Calculated properties

AlN(0001) with its top Al layer fully capped by NH2 and NH3 in a 3:1 ratio, F atom (in HF, which has no bond to the surface; bonded to H; donating an H bond to F) of reacted F2 (split into HF (with H from the slab, with no bond to the surface) and F (on Al)), coverage 1.00 × 10¹⁴ cm⁻² by HSE06 ΔSCF on r²SCAN+rVV10 geometries (remark: not checked against measurements; the slab has an unscreened polarization field; other products may be lower) → F 1s binding energy shift relative to F bonded to F in gas-phase F2 -6.09 eV
bare, unpassivated amorphous InGaZnO4, F atom (bonded to Ga of the surface; F-surface Ga 1.86 Å) of reacted NF3 (split into NO (with O from the slab, on O), F (on In and Zn) and 2 × F (on Ga)), coverage 0.86 × 10¹⁴ cm⁻² by PBEsol ΔSCF on r²SCAN+rVV10 geometries (remark: not checked against measurements; one small patch, and a learned potential made the glass; other products may be lower) → F 1s XPS chemical shift referenced to the F atom bonded to N in the free NF3 molecule -4.69 eV
monoclinic HfO2 (P21/c), F on O's site next to Sn on Hf's site, charge -1, on the O site with 3 Hf at 2.04 to 2.14 Å, atom: F with 2 Hf at 2.05 to 2.19 Å, 1 Sn at 2.38 Å and 2 O at 2.41 to 2.64 Å, part of the defect by PBEsol ΔSCF on r²SCAN geometries (remark: such values missed their lab check, which had only other elements) → ΔE_B(F 1s) relative to F_O (q = +1) -1.06 eV
bare Ru(0001) slab, F atom (in F4W; bonded to W; one of 2 alike) of the adsorbed product of the step WF5* → WF4* + F* (earlier: WF6 dissociates at its bond to F), coverage 0.99 × 10¹⁴ cm⁻² by PBEsol ΔSCF on r²SCAN+rVV10 geometries (remark: not checked against measurements; the product may have lower forms) → F 1s BE shift (after adding the work function of the surface without adsorbates, reference: F attached to W in WF6 vapor) -3.47 eV
Mo(110)-(2×1) with 0.5 ML of O in threefold hollow sites, F atom (in F4Mo; bonded to Mo, and to Mo of the surface) of reacted MoF6 (split into F4Mo (on Mo and O) and 2 × F (on Mo)), coverage 0.89 × 10¹⁴ cm⁻² by RPBE ΔSCF on r²SCAN+rVV10 geometries (remark: not checked against measurements; other products may be lower) → F 1s BE shift (after adding the work function of the surface without adsorbates, reference: F attached to Mo in MoF6 vapor) -3.91 eV
Ir(111), with a quarter layer of O in fcc hollows (2×2), F atom (bonded to C; one of 3 alike) of intact adsorbed CF3COOH, coverage 0.98 per nm² by RPBE ΔSCF on r²SCAN+rVV10 geometries (remark: not checked against measurements; at best metastable, as a reacted form is lower; a bond of the surface opens) → F 1s BE shift (after adding the work function of the surface without adsorbates, reference: F attached to C in CF3COOH vapor) -1.81 eV
am-SiO2 with a surface OH concentration of 4.1 per nm², F atom (bonded to Ta; F-Ta 1.84 Å) of intact adsorbed TaF5, coverage 0.69 × 10¹⁴ cm⁻² by PBEsol ΔSCF on r²SCAN+rVV10 geometries (remark: not checked against measurements; one small patch, and a learned potential made the glass; the surface is metastable, as it has a lower form) → F 1s core-level binding energy shift ΔE_B referenced to F in the 1.84 Å F–Ta bond of the free TaF5 molecule -1.42 eV
hydroxyl-covered (0001) face of alpha-Al2O3 bearing 15.3 bridged OH groups per square nanometre, F atom (in F5W; bonded to W) of the adsorbed product of the step O-H* + WF6 → O-WF5* + HF, coverage 0.73 × 10¹⁴ cm⁻² by HSE06 ΔSCF on r²SCAN+rVV10 geometries (remark: not checked against measurements; the product may have lower forms; less sure, as electrons probably drifted into a level that the hole pulls down) → F 1s XPS chemical shift referenced to the F atom bonded to W in the free WF6 molecule -4.49 eV
bare Rh(111) slab, F atom (in F5Mo; bonded to Mo, and to Rh of the surface; F-Mo 1.94 Å, F-surface Rh 2.27 Å; one of 2 alike) of the adsorbed product of the step MoF6 → MoF5* + F*, coverage 1.01 × 10¹⁴ cm⁻² by RPBE ΔSCF on r²SCAN+rVV10 geometries (remark: not checked against measurements; the product may have lower forms) → F 1s BE shift (after adding the work function of the surface without adsorbates, reference: F attached to Mo in MoF6 vapor) -4.17 eV
m-zirconium oxide, F_O–Si_Zr complex, charge +1, on the O site with 3 Zr at 2.05 to 2.16 Å, atom: F with 2 Zr at 2.15 to 2.24 Å, 3 O at 2.57 to 2.75 Å and 1 Si at 2.59 Å, part of the defect by HSE06 ΔSCF on r²SCAN geometries (remark: such values missed their lab check, which had only other elements) → ΔE_B(F 1s) relative to F_O (q = +1) -1.13 eV
clean RuAl(110), F atom (bonded to C; one of 2 alike) of intact adsorbed CF2, coverage 1.00 × 10¹⁴ cm⁻² by RPBE ΔSCF on r²SCAN+rVV10 geometries (remark: not checked against measurements; at best metastable, as a reacted form is lower) → F 1s BE shift (after adding the work function of the surface without adsorbates, reference: F attached to C in CF2 vapor) -5.50 eV
amorphous Si3N4 with 4.3 NH2 and 4.3 NH per nm², F atom (in C2F3O2; bonded to C; one of 3 alike) of reacted CF3COOH (split into C2F3O2 (on Si) and H (on N)), coverage 0.86 per nm² by PBEsol ΔSCF on r²SCAN+rVV10 geometries (remark: not checked against measurements; one small patch, and a learned potential made the glass; the surface is metastable, as it has a lower form; other products may be lower) → F 1s XPS chemical shift referenced to the F atom bonded to C in the free CF3COOH molecule -1.73 eV
bare C54-phase TiSi2(001), F atom (in F4Mo; bonded to Mo, and to Ti of the surface; one of 2 alike) of reacted MoF6 (split into F4Mo (on Si and Ti) and 2 × F (on Ti)), coverage 0.64 × 10¹⁴ cm⁻² by RPBE ΔSCF on r²SCAN+rVV10 geometries (remark: not checked against measurements; the thin slab distorts; the surface is metastable, as it has a lower form; other products may be lower) → F 1s BE shift (after adding the work function of the surface without adsorbates, reference: F attached to Mo in MoF6 vapor) -4.43 eV
rutile germanium oxide, F_O–N_O complex, charge 0, atom: F with 3 Ge at 1.97 to 2.08 Å and 1 N at 2.49 Å, part of the defect by PBEsol ΔSCF on r²SCAN geometries (remark: such values missed their lab check, which had only other elements) → ΔE_B(F 1s) relative to F_O (q = +1) -0.71 eV
bare NiAl(110), F atom (in C4F4; bonded to C; F-C 1.31 Å; one of 2 alike) of reacted hexafluorobutadiene (split into 2 × F (on Al) and C4F4 (on Al and Ni)), coverage 1.08 per nm² by r²SCAN ΔSCF on r²SCAN+rVV10 geometries (remark: not checked against measurements; other products may be lower) → ΔE_B(F 1s) vs. C4F6(g) (F bound to C, 1.31 Å from its heavy neighbor) after adding the work function Φ of the adsorbate-free surface -2.53 eV, initial-state part of the F 1s shift (relative to F bonded to C in gaseous C4F6, 1.31 Å from its heavy neighbour, after adding the adsorbate-free surface's work function) -0.16 eV, final-state (screening) part of the F 1s shift (relative to F bonded to C in gaseous C4F6, 1.31 Å from its heavy neighbour, after adding the adsorbate-free surface's work function) -2.37 eV
bare TiN(100), F atom (bonded to C; one of 4 alike) of intact adsorbed hexafluorobutadiene, coverage 0.86 per nm² by RPBE ΔSCF on r²SCAN+rVV10 geometries (remark: not checked against measurements; partly dissociated, with a bond stretched by over 18%; at best metastable, as a reacted form is lower) → ΔE_B(F 1s) vs. C4F6(g) (F bound to C, 1.31 Å from its heavy neighbor) after adding the work function Φ of the adsorbate-free surface -5.16 eV
Si(100)-(2×1):H with H–Si–Si–H dimers, F atom (in F2S; bonded to S; one of 2 alike) of reacted SF4 (split into F2S (on Si) and 2 × F (on Si)), coverage 0.85 × 10¹⁴ cm⁻² by r²SCAN ΔSCF on r²SCAN+rVV10 geometries (remark: not checked against measurements; other products may be lower) → F 1s binding energy shift relative to the average over inequivalent F atoms bonded to S in gas-phase SF4 -4.66 eV, initial-state part of the F 1s shift (relative to F bonded to S in gaseous SF4, the mean over its unlike such atoms) -1.36 eV, final-state (screening) part of the F 1s shift (relative to F bonded to S in gaseous SF4, the mean over its unlike such atoms) -3.30 eV
wurtzite GaN (P63mc), As on N's site next to F on N's site, charge +2, atom: F with 4 Ga at 2.14 to 2.28 Å, part of the defect by r²SCAN ΔSCF (remark: such values missed their lab check, which had only other elements) → ΔE_B(F 1s) relative to F_N (q = +2) -0.15 eV, initial-state term of ΔE_B(F 1s) (reference: F on the N site, defect charge +2) -0.10 eV, final-state contribution to the F 1s core-level shift relative to F on the N site in charge state +2 -0.05 eV
H/4H-SiC(0001) (1 ML, atop Si), F atom (bonded to Si of the surface; accepting an H bond from F) of reacted XeF2 (split into Xe (with no bond to the surface), HF (with H from the slab, with no bond to the surface) and F (on Si)), coverage 1.02 × 10¹⁴ cm⁻² by HSE06 ΔSCF on r²SCAN+rVV10 geometries (remark: not checked against measurements; other products may be lower) → F 1s XPS chemical shift referenced to the F atom bonded to Xe in the free XeF2 molecule 0.01 eV
bare Co(0001) slab, F atom (bonded to Mo, and to Co of the surface; one of 3 alike) of intact adsorbed MoF6, coverage 1.19 × 10¹⁴ cm⁻² by r²SCAN ΔSCF on r²SCAN+rVV10 geometries (remark: not checked against measurements; at best metastable, as a reacted form is lower) → F 1s BE shift (after adding the work function of the surface without adsorbates, reference: F attached to Mo in MoF6 vapor) -4.17 eV, F 1s XPS shift due to initial-state effects, relative to Mo-bound F in MoF6 vapor, after adding the work function of the surface without adsorbate -1.34 eV, final-state contribution to the F 1s core-level shift relative to F bonded to Mo in gas-phase MoF6, with the work function of the adsorbate-free surface added -2.83 eV
molybdenite (molybdenum(IV) sulfide) (#194), F_S–O_S complex, 2H polytype, at the measured lattice, charge +1, atom: F with 3 Mo at 2.21 to 2.22 Å and 1 O at 2.38 Å, part of the defect by PBEsol ΔSCF on r²SCAN geometries (remark: such values missed their lab check, which had only other elements) → ΔE_B(F 1s) relative to F_S (q = -1) 2.36 eV
bare W(110) slab, F atom (in F5Mo; bonded to Mo) of the adsorbed product of the step MoF6 → MoF5* + F*, coverage 0.88 × 10¹⁴ cm⁻² by r²SCAN ΔSCF on r²SCAN+rVV10 geometries (remark: not checked against measurements; the product may have lower forms) → F 1s BE shift (after adding the work function of the surface without adsorbates, reference: F attached to Mo in MoF6 vapor) -5.65 eV, F 1s XPS shift due to initial-state effects, relative to Mo-bound F in MoF6 vapor, after adding the work function of the surface without adsorbate -3.26 eV, final-state contribution to the F 1s core-level shift relative to F bonded to Mo in gas-phase MoF6, with the work function of the adsorbate-free surface added -2.39 eV
HfZrO4 (Pc), F on O's site next to F on O's site, polar orthorhombic phase, Hf and Zr in alternate (001) planes, charge -2, on the O site with 2 Zr at 2.04 to 2.16 Å and 1 Hf at 2.13 Å and the O site with 2 Zr at 2.03 to 2.16 Å and 1 Hf at 2.13 Å, atom: F with 1 Hf at 2.16 Å, 2 Zr at 2.20 to 2.37 Å, 4 O at 2.52 to 2.75 Å and 1 F at 2.53 Å, part of the defect by HSE06 ΔSCF on r²SCAN geometries (remark: such values missed their lab check, which had only other elements) → ΔE_B(F 1s) relative to F_O (q = +1) -0.84 eV
clean NiSi(010) (Pnma setting, b the shortest axis), F atom (bonded to C; one of 6 alike) of intact adsorbed hexafluoroacetylacetone (enol), coverage 0.89 × 10¹⁴ cm⁻² by RPBE ΔSCF on r²SCAN+rVV10 geometries (remark: not checked against measurements; the thin slab distorts; the surface is metastable, as it has a lower form) → core-level F 1s binding-energy shift (relative to F bonded to C in gaseous Hhfac, 1.35 Å from its heavy neighbour, after adding the adsorbate-free surface's work function) -1.93 eV